Computed values

[ωB97M-V/SMD//B3LYP-D4] second transition state in the aqueous oxidation of the Ge-Ge bond of Ge(OH)3-GeH3 (a cluster model of germanium) by H2O2, 3 further explicit waters, etchant at 1 mol/L, multistep oxidation; at this point: Ge-O forms, Ge-Ge breaks and O-O breaks: Ge–Ge(leaving group) Wiberg bond index = 0.69, IAO atomic charge at the Ge centre = 1.40 e, IAO charge q(Ge) of the leaving atom = 0.30 e
[ωB97M-V/SMD//B3LYP-D4] second transition state in the aqueous oxidation of the Ge-Ge bond of Ge(GeH3)(OH)2-GeH3 (a cluster model of germanium) by peracetic acid, 3 further explicit waters, etchant at 1 mol/L, multistep oxidation; at this point: Ge-O forms, Ge-Ge breaks and O-O breaks: Ge–Ge(leaving group) Wiberg bond index = 0.69, IAO atomic charge at the Ge centre = 1.01 e, IAO charge q(Ge) of the leaving atom = 0.28 e
[ωB97M-V/SMD//B3LYP-D4] first intermediate in the aqueous cleavage of the Ge-Ge bond of GeH3-GeH3 (a cluster model of germanium) by F⁻, 3 further explicit waters, etchant at 1 mol/L, direct path with no adduct; at this point: with the bond broken and a new group on the center: Ge–Ge(leaving group) Wiberg bond index = 0.08, IAO atomic charge at the Ge centre = 0.81 e, IAO charge q(Ge) of the leaving atom = -0.32 e, Wiberg bond index of the newly formed Ge–F bond = 0.49
[ωB97M-V/SMD//B3LYP-D4] second transition state in the aqueous cleavage of the Ge-Ge bond of Ge(GeH3)F2-GeH3 (a cluster model of germanium) by F⁻, 3 further explicit waters, etchant at 1 mol/L, associative path; at this point: Ge-O forms: Ge–Ge(leaving group) Wiberg bond index = 0.87, IAO atomic charge at the Ge centre = 1.12 e, IAO charge q(Ge) of the leaving atom = 0.21 e, WBI(Ge–O, forming) = 0.09
[ωB97M-V/SMD//B3LYP-D4] transition state in the aqueous oxidation of the Ge-Ge bond of Ge(GeH3)2F-GeH3 (a cluster model of germanium) by peracetic acid, 3 further explicit waters, etchant at 1 mol/L, one-step oxidation; at this point: 3 Ge-O bonds form, Ge-Ge breaks, O-O breaks and H transfer (remark: probably too high, as this functional overestimates saddles with a long O-O bond): Ge–Ge(leaving group) Wiberg bond index = 0.68, IAO atomic charge at the Ge centre = 0.60 e, IAO charge q(Ge) of the leaving atom = 0.32 e
[ωB97M-V/SMD//B3LYP-D4] first transition state in the aqueous cleavage of the Ge-Ge bond of Ge(GeH3)(OH)2-GeH3 (a cluster model of germanium) by water, 3 further explicit waters, in pure water, associative path; at this point: Ge-O forms and H transfer: Ge–Ge(leaving group) Wiberg bond index = 0.94, IAO atomic charge at the Ge centre = 0.91 e, IAO charge q(Ge) of the leaving atom = 0.25 e, WBI(Ge–O, forming) = 0.55
[ωB97M-V/SMD//B3LYP-D4] first transition state in the aqueous oxidation of the Ge-Ge bond of Ge(GeH3)(OH)2-GeH3 (a cluster model of germanium) by peracetic acid, 3 further explicit waters, etchant at 1 mol/L, multistep oxidation; at this point: Ge-O forms and 2 H transfers: Ge–Ge(leaving group) Wiberg bond index = 0.93, IAO atomic charge at the Ge centre = 0.90 e, IAO charge q(Ge) of the leaving atom = 0.27 e, WBI(Ge–O, forming) = 0.09
[ωB97M-V/SMD//B3LYP-D4] aqueous GeH3-GeH3, before any attack on the bond shown by the dash: Ge–Ge(leaving group) Wiberg bond index = 1, IAO atomic charge at the Ge centre = 0.27 e, IAO charge q(Ge) of the leaving atom = 0.27 e, HOMO energy = -9.832 eV, LUMO energy (may be a diffuse state) = 1.434 eV
[ωB97M-V/SMD//B3LYP-D4] GeH2(GeH3)-GeH3 dissolved in water, before any attack on the bond shown by the dash: Ge–Ge(leaving group) Wiberg bond index = 0.99, IAO atomic charge at the Ge centre = 0.15 e, IAO charge q(Ge) of the leaving atom = 0.28 e, HOMO energy = -9.348 eV, LUMO energy (may be a diffuse state) = 1.337 eV
[ωB97M-V/SMD//B3LYP-D4] second transition state in the aqueous cleavage of the Ge-Ge bond of GeH(OH)2-GeH3 (a cluster model of germanium) by HF, 3 further explicit waters, etchant at 1 mol/L, associative path; at this point: Ge-Ge breaks: Ge–Ge(leaving group) Wiberg bond index = 0.08, IAO atomic charge at the Ge centre = 1.54 e, IAO charge q(Ge) of the leaving atom = -0.37 e
[ωB97M-V/SMD//B3LYP-D4] second transition state in the aqueous cleavage of the Ge-Ge bond of GeH2F-GeH3 (a cluster model of germanium) by HF, 3 further explicit waters, etchant at 1 mol/L, associative path; at this point: Ge-Ge breaks and H transfer: Ge–Ge(leaving group) Wiberg bond index = 0.04, IAO atomic charge at the Ge centre = 1.31 e, IAO charge q(Ge) of the leaving atom = -0.21 e
[ωB97M-V/SMD//B3LYP-D4] first transition state in the aqueous cleavage of the Ge-Ge bond of Ge(GeH3)(OH)2-GeH3 (a cluster model of germanium) by water (helped by HF), 3 further explicit waters, etchant at 1 mol/L, direct path with no adduct; at this point: Ge-O forms, Ge-Ge breaks and 3 H transfers: Ge–Ge(leaving group) Wiberg bond index = 0.16, IAO atomic charge at the Ge centre = 1.28 e, IAO charge q(Ge) of the leaving atom = -0.38 e, WBI(Ge–O, forming) = 0.69
[ωB97M-V/SMD//B3LYP-D4] second transition state in the aqueous cleavage of the Ge-Ge bond of GeH2F-GeH3 (a cluster model of germanium) by HF2⁻, 3 further explicit waters, etchant at 1 mol/L, associative path; at this point: Ge-F forms, Ge-Ge breaks and H transfer: Ge–Ge(leaving group) Wiberg bond index = 0.04, IAO atomic charge at the Ge centre = 1.28 e, IAO charge q(Ge) of the leaving atom = -0.38 e, WBI(Ge–F, forming) = 0.15
[ωB97M-V/SMD//B3LYP-D4] transition state in the aqueous oxidation of the Ge-Ge bond of Ge(GeH3)2(OH)-GeH3 (a cluster model of germanium) by peracetic acid, 3 further explicit waters, etchant at 1 mol/L, one-step oxidation; at this point: 3 Ge-O bonds form, Ge-Ge breaks and O-O breaks (remark: probably too high, as this functional overestimates saddles with a long O-O bond): Ge–Ge(leaving group) Wiberg bond index = 0.68, IAO atomic charge at the Ge centre = 0.50 e, IAO charge q(Ge) of the leaving atom = 0.35 e, WBI(Ge–O, forming) = 0.26
[ωB97M-V/SMD//B3LYP-D4] transition state in the aqueous oxidation of the Ge-Ge bond of GeH3-GeH3 (a cluster model of germanium) by HO2⁻, 3 further explicit waters, etchant at 1 mol/L, one-step oxidation; at this point: 2 Ge-O bonds form, Ge-Ge breaks, O-O breaks and H transfer (remark: probably too high, as this functional overestimates saddles with a long O-O bond): Ge–Ge(leaving group) Wiberg bond index = 0.70, IAO atomic charge at the Ge centre = 0.34 e, IAO charge q(Ge) of the leaving atom = 0.39 e, WBI(Ge–O, forming) = 0.30
[ωB97M-V/SMD//B3LYP-D4] the fifth transition state in the aqueous oxidation of the Ge-Ge bond of GeF3-GeH3 (a cluster model of germanium) by HO2⁻, 3 further explicit waters, etchant at 1 mol/L, multistep oxidation; at this point: Ge-O forms and Ge-O breaks (remark: the vibrations don't confirm a saddle): Ge–Ge(leaving group) Wiberg bond index = 0.90, IAO atomic charge at the Ge centre = 1.43 e, IAO charge q(Ge) of the leaving atom = 0.34 e, WBI(Ge–O, forming) = 0.17
[ωB97M-V/SMD//B3LYP-D4] first intermediate in the aqueous oxidation of the Ge-Ge bond of GeH(GeH3)(OH)-GeH3 (a cluster model of germanium) by peracetic acid, 3 further explicit waters, etchant at 1 mol/L, multistep oxidation; at this point: adduct: Ge–Ge(leaving group) Wiberg bond index = 0.96, IAO atomic charge at the Ge centre = 0.56 e, IAO charge q(Ge) of the leaving atom = 0.26 e